- conversion of (acac)Al(CH3CH(CH2)CH3)2* to (acac)Al(CH3CH(CH2)CH3)* plus CH3CH(CH2)CH3* on RuAl(110) terminated by both Al and Ru atoms, acac: acetylacetonate: harmonic transition-state theory on rev-vdW-DF2 (remark: this method missed its lab check on barriers) log10 of the rate constant of the forward reaction in s⁻¹ at 200 °C 5.3, log10 of the rate constant of the forward reaction in s⁻¹ at 300 °C 6.6, log10 of the rate constant of the forward reaction in s⁻¹ at 400 °C 7.5, log10(k_rev/s⁻¹) at 300 °C, per site at unit coverages 0.5, log₁₀ of the surface reaction probability per collision from the gas phase at 300 °C 0.0
- reaction MoH2Cp2* → MoHCp2* + H* on Mo/N-terminated β-Mo2N(001): harmonic transition-state theory on RPBE//rev-vdW-DF2 (remark: an adsorbate's ring lies on the surface, and has nearly left its metal; it probably has a faster way to split) log10 of the rate constant of the forward reaction in s⁻¹ at 200 °C 8.3, log10 of the rate constant of the forward reaction in s⁻¹ at 300 °C 9.2, log10 of the rate constant of the forward reaction in s⁻¹ at 400 °C 9.8, log10(k_rev/s⁻¹) at 300 °C, per site at unit coverages 10.9
- Rh–CH2CHCH2 bond cleavage in adsorbed Rh(CH2CHCH2), giving Rh* + CH2CHCH2*, on Rh(100): harmonic transition-state theory on RPBE//rev-vdW-DF2 (remark: an earlier saddle may be higher) log10 of the rate constant of the forward reaction in s⁻¹ at 200 °C 9.2, log10 of the rate constant of the forward reaction in s⁻¹ at 300 °C 9.8, log10 of the rate constant of the forward reaction in s⁻¹ at 400 °C 10.2, log10(k_rev/s⁻¹) at 300 °C, per site at unit coverages 9.4
- elementary step Al(CH3)3* → Al(CH3)2* + CH3* on Mo(110) at an I precoverage of 5.3 nm⁻², simulation cell of 1.12 nm² in the surface plane: harmonic transition-state theory on r2SCAN+rVV10//rev-vdW-DF2 (remark: the same calculation in rev-vdW-DF2 missed its lab check on clean surfaces' barriers; getting through the layer probably has a higher barrier; DFT didn't follow the whole path; may be too fast, as any rise to the separated fragments isn't counted) log10 of the rate constant of the forward reaction in s⁻¹ at 200 °C 10.2, log10 of the rate constant of the forward reaction in s⁻¹ at 300 °C 10.0, log10 of the rate constant of the forward reaction in s⁻¹ at 400 °C 9.9, log₁₀ of the reaction probability per gas-surface collision at 300 °C, without blocking by the layer -2.4
- reaction Al(dmap)(CH3)* → Al(dmap)* + CH3* on Al/Ni-terminated NiAl(110) precovered with 3.2 Al(CH3) per nm², 0.94 nm² cell, dmap: 1-dimethylamino-2-propoxide: harmonic transition-state theory on optB88-vdW//rev-vdW-DF2 (remark: the same calculation in rev-vdW-DF2 missed its lab check on clean surfaces' barriers) log10 of the rate constant of the forward reaction in s⁻¹ at 200 °C 1.3, log10 of the rate constant of the forward reaction in s⁻¹ at 300 °C 3.4, log10 of the rate constant of the forward reaction in s⁻¹ at 400 °C 4.8, log10(k_rev/s⁻¹) at 300 °C, per site at unit coverages 9.3
- loss of one F atom from adsorbed PFO to the Co(0001) surface, leaving PO* and F*: harmonic transition-state theory on r2SCAN+rVV10//rev-vdW-DF2 (remark: the same calculation in rev-vdW-DF2 missed its lab check on barriers) log10 of the rate constant of the forward reaction in s⁻¹ at 200 °C 4.8, log10 of the rate constant of the forward reaction in s⁻¹ at 300 °C 6.3, log10 of the rate constant of the forward reaction in s⁻¹ at 400 °C 7.4, log10(k_rev/s⁻¹) at 300 °C, per site at unit coverages 4.5
- the reaction SiH3CH3* → CH3* + SiH3* on Co/Si-terminated CoSi(100) precovered with 1.3 iPr-amd per nm², 1.56 nm² cell, iPr-amd: N,N'-diisopropylacetamidinate: harmonic transition-state theory on optB88-vdW//rev-vdW-DF2 (remark: the same calculation in rev-vdW-DF2 missed its lab check on clean surfaces' barriers; it may split as it lands; the barrier may be too high, as the path starts above the reactants' lowest state) log10 of the rate constant of the forward reaction in s⁻¹ at 200 °C 1.2, log10 of the rate constant of the forward reaction in s⁻¹ at 300 °C 3.1, log10 of the rate constant of the forward reaction in s⁻¹ at 400 °C 4.5
- *Al(C2H5)F → *Al(C2H5) + *F on Ni2Al3(10-11) (Al-terminated): harmonic transition-state theory on r2SCAN+rVV10//rev-vdW-DF2 (remark: the same calculation in rev-vdW-DF2 missed its lab check on barriers) log10 of the rate constant of the forward reaction in s⁻¹ at 200 °C 10.2, log10 of the rate constant of the forward reaction in s⁻¹ at 300 °C 10.6, log10 of the rate constant of the forward reaction in s⁻¹ at 400 °C 10.9, log10(k_rev/s⁻¹) at 300 °C, per site at unit coverages 8.4